Calculated properties

| formula | symmetry | system | theory | result |
|---|---|---|---|---|
| Ti₃HfSi₄ | Pmmm | - | DFT-PBEsol | formation energy from the elements -0.58 eV atom⁻¹ |
| Ga₄V₅ | I4/mmm | under biaxial strain of +2.25% in the (001) plane | DFT-PBEsol | average volume per atom 14.2 Å³/atom |